Simulation summary

With PBE0, we obtain for a vacancy of Hf next to interstitial H in HfO2 [Pca21] (remark: the host may rearrange around v_Hf–H_i(0); the host may rearrange around v_Hf(-1); v_Hf can rearrange into a lower defect) an E_bind for V_{Hf}⁻ + H_{i}⁺ -> (V_{Hf}–H_{i})⁰ (> 0 is attractive) of 1.62 eV.